First-principles data

## Nb (Im-3m, No. 229), [110] tensile deformation with full transverse and shear relaxation
RPBE results
true stress in tension at 1% strain: 0.58 GPa
true stress in tension at 2.5% strain: 1.33 GPa
true stress in tension at 5% strain: 3.05 GPa
true stress in tension at 7.5% strain: 5.85 GPa
true stress in tension at 10% strain: 8.85 GPa
true stress in tension at 12.5% strain: 11.9 GPa

## Rh (Fm-3m), under a constant hydrostatic tension of 2 GPa, in tension along [100], other stresses relaxed, stress and strain counted from the hydrostatic state
RPBE results
remark: past the first instability in r2SCAN
true stress in tension at 27.5% strain: 30.5 GPa
true stress in tension at 30% strain: 30.6 GPa
true stress in tension at 32.5% strain: 30.4 GPa
true stress in tension at 35% strain: 29.9 GPa

## SiC (P6_3mc, No. 186), 4H phase, strain applied normal to the (10-10) plane with in-plane lattice vectors fixed
DFT-r2SCAN results
true stress in tension at 1.2% strain: 6.16 GPa
true stress in tension at 3% strain: 14.8 GPa
true stress in tension at 6% strain: 27.6 GPa
true stress in tension at 9% strain: 38.2 GPa
true stress in tension at 12% strain: 46.3 GPa
true stress in tension at 15% strain: 51.3 GPa

## gallium arsenide GaAs (F-43m, No. 216), relaxed [111] tensile loading at a fixed hydrostatic pressure of 4 GPa, with the pressurized crystal as the stress and strain reference
DFT-r2SCAN results
true stress in tension at 15% strain: 17.2 GPa
true stress in tension at 17.5% strain: 17.8 GPa
true stress in tension at 20% strain: 17.5 GPa
true stress in tension at 22.5% strain: 16.2 GPa

## W (Im-3m, No. 229), [210] tensile deformation with full transverse and shear relaxation
RPBE results
true stress in tension at 1% strain: 3.81 GPa
true stress in tension at 2.5% strain: 9.07 GPa
true stress in tension at 5% strain: 16.8 GPa
true stress in tension at 7.5% strain: 22.9 GPa
true stress in tension at 10% strain: 26.8 GPa
true stress in tension at 12.5% strain: 27.9 GPa

## Mo (Im-3m, No. 229), strained along the (110) plane normal, no lateral cell relaxation
DFT-PBEsol results
true stress in tension at 1.2% strain: 5.08 GPa
true stress in tension at 3% strain: 12.0 GPa
true stress in tension at 6% strain: 21.9 GPa
true stress in tension at 9% strain: 29.6 GPa
true stress in tension at 12% strain: 35.3 GPa
true stress in tension at 15% strain: 39.4 GPa

## RuAl intermetallic (Pm-3m, No. 221), strained along the (111) plane normal, no lateral cell relaxation
DFT-PBEsol results
remark: past the first instability in r2SCAN
true stress in tension at 18% strain: 32.0 GPa
true stress in tension at 21% strain: 32.6 GPa
true stress in tension at 24% strain: 32.7 GPa
true stress in tension at 27% strain: 32.9 GPa
true stress in tension at 30% strain: 33.0 GPa
true stress in tension at 33% strain: 33.0 GPa

## Pd (Fm-3m, No. 225), [110] tensile deformation with full transverse and shear relaxation
DFT-r2SCAN results
remark: a lower, probably false magnetic state was set aside; run without spin, though a magnetic state lies lower at the highest stress
true stress in tension at 1% strain: 1.03 GPa
true stress in tension at 2.5% strain: 2.08 GPa
true stress in tension at 3.8% strain: 2.52 GPa
true stress in tension at 4.4% strain: 2.62 GPa
true stress in tension at 5% strain: 2.70 GPa
true stress in tension at 7.5% strain: 3.35 GPa

## TaN (P-6m2), WC-type structure, under a constant hydrostatic pressure of 8 GPa, in tension along [2-1-10], other stresses relaxed, stress and strain counted from the hydrostatic state
DFT-PBEsol results
true stress in tension at 26.2% strain: 66.0 GPa
true stress in tension at 27.5% strain: 60.5 GPa

## titanium nitride TiN (Fm-3m, No. 225), strained along the (110) plane normal, no lateral cell relaxation
RPBE results
true stress in tension at 1.2% strain: 5.74 GPa
true stress in tension at 3% strain: 13.4 GPa
true stress in tension at 6% strain: 24.1 GPa

## Si3N4 (P63/m), β-Si3N4-type structure, in tension along [2-1-10], other stresses relaxed
DFT-r2SCAN results
true stress in tension at 1% strain: 3.47 GPa
true stress in tension at 2.5% strain: 8.73 GPa
true stress in tension at 5% strain: 17.5 GPa
true stress in tension at 7.5% strain: 26.1 GPa
true stress in tension at 10% strain: 34.3 GPa
true stress in tension at 12.5% strain: 42.0 GPa

## RuSi (Pm-3m), in tension along [110], other stresses relaxed
RPBE results
remark: past the first instability in r2SCAN
true stress in tension at 7.5% strain: 15.6 GPa
true stress in tension at 10% strain: 19.8 GPa
true stress in tension at 12.5% strain: 22.9 GPa
true stress in tension at 15% strain: 25.3 GPa
true stress in tension at 17.5% strain: 27.0 GPa
true stress in tension at 20% strain: 28.1 GPa

## Ta (Im-3m), in tension along [110], other stresses relaxed
DFT-PBEsol results
remark: past the first instability in r2SCAN
true stress in tension at 40% strain: 35.1 GPa

## GaN (P63mc), wurtzite structure, under a constant hydrostatic tension of 2 GPa, in tension along [0001], other stresses relaxed, stress and strain counted from the hydrostatic state
DFT-r2SCAN results
true stress in tension at 13.2% strain: 32.1 GPa
true stress in tension at 13.8% strain: 31.8 GPa
true stress in tension at 14.4% strain: 31.3 GPa
true stress in tension at 15% strain: 30.6 GPa

## Si (Fd-3m, No. 227), periodically ordered alloy containing 1 In_Si per 16 Si lattice sites, F-43m Si15In cell, zero net charge, [111] tensile loading, transverse and shear stresses relaxed
RPBE results
true stress in tension at 1% strain: 1.09 GPa
true stress in tension at 2.5% strain: 2.83 GPa
true stress in tension at 5% strain: 5.95 GPa
true stress in tension at 7.5% strain: 8.98 GPa
true stress in tension at 10% strain: 11.7 GPa
true stress in tension at 12.5% strain: 13.8 GPa

## Ir (Fm-3m), under a constant hydrostatic pressure of 4 GPa, in tension along [111], other stresses relaxed, stress and strain counted from the hydrostatic state
DFT-r2SCAN results
remark: past the first instability in r2SCAN
true stress in tension at 10% strain: 46.7 GPa
true stress in tension at 12.5% strain: 51.0 GPa
true stress in tension at 15% strain: 52.9 GPa
true stress in tension at 17.5% strain: 53.6 GPa
true stress in tension at 20% strain: 53.3 GPa
true stress in tension at 22.5% strain: 51.9 GPa

## cobalt silicide CoSi2 (Fm-3m, No. 225), cubic fluorite phase, [100] tensile loading, zero lateral and shear stresses
DFT-r2SCAN results
remark: run without spin, though a magnetic state lies lower at the highest stress
true stress in tension at 1% strain: 1.37 GPa
true stress in tension at 2.5% strain: 3.23 GPa
true stress in tension at 5% strain: 6.09 GPa
true stress in tension at 7.5% strain: 8.68 GPa
true stress in tension at 10% strain: 11.0 GPa
true stress in tension at 12.5% strain: 13.1 GPa

## C (Fd-3m, No. 227), relaxed [111] tensile loading at a fixed hydrostatic pressure of 8 GPa, with the pressurized crystal as the stress and strain reference
DFT-r2SCAN results
true stress in tension at 1% strain: 12.5 GPa
true stress in tension at 2.5% strain: 29.8 GPa
true stress in tension at 5% strain: 54.5 GPa
true stress in tension at 7.5% strain: 73.8 GPa
true stress in tension at 10% strain: 87.4 GPa
true stress in tension at 12.5% strain: 94.1 GPa

## aluminum nitride AlN (P6_3mc, No. 186), periodically ordered alloy containing 1 Sb_N per 8 N lattice sites, wurtzite-type, uncharged Al8N7Sb cell in space group P3m1, [0001] tensile loading with all other stresses relaxed to zero
RPBE results
true stress in tension at 1% strain: 2.83 GPa
true stress in tension at 2.5% strain: 6.88 GPa
true stress in tension at 5% strain: 12.8 GPa
true stress in tension at 6.2% strain: 15.3 GPa
true stress in tension at 7.5% strain: 17.3 GPa
true stress in tension at 8.8% strain: 18.4 GPa

## Cu (Fm-3m), in tension along [210], other stresses relaxed
DFT-PBEsol results
true stress in tension at 1% strain: 1.23 GPa
true stress in tension at 2.5% strain: 3.01 GPa
true stress in tension at 5% strain: 5.40 GPa
true stress in tension at 6.2% strain: 6.03 GPa
true stress in tension at 7.5% strain: 6.32 GPa
true stress in tension at 8.8% strain: 6.11 GPa

## molybdenum silicide MoSi2 (I4/mmm, No. 139), C11b structure, [100] tension at a constant hydrostatic pressure of 8 GPa, other stress components relaxed, stress and strain relative to the hydrostatic state
DFT-PBEsol results
remark: past the first instability in r2SCAN
true stress in tension at 15% strain: 40.1 GPa
true stress in tension at 16.2% strain: 39.0 GPa
true stress in tension at 17.5% strain: 36.9 GPa

## LiNbO3 (R3c), LiNbO3-type structure, in tension along [10-10], other stresses relaxed
DFT-PBEsol results
true stress in tension at 12.5% strain: 8.50 GPa

## tungsten silicide WSi2 (I4/mmm, No. 139), C11b phase, strained along the (110) normal, no lateral cell relaxation
RPBE results
true stress in tension at 1.2% strain: 5.21 GPa
true stress in tension at 3% strain: 12.1 GPa
true stress in tension at 6% strain: 21.3 GPa
true stress in tension at 9% strain: 28.1 GPa

## InP (F-43m), in uniaxial strain normal to (100), lateral lattice held
RPBE results
true stress in tension at 1.2% strain: 0.95 GPa
true stress in tension at 3% strain: 2.35 GPa
true stress in tension at 6% strain: 4.51 GPa
true stress in tension at 9% strain: 6.50 GPa
true stress in tension at 12% strain: 8.29 GPa
true stress in tension at 15% strain: 9.86 GPa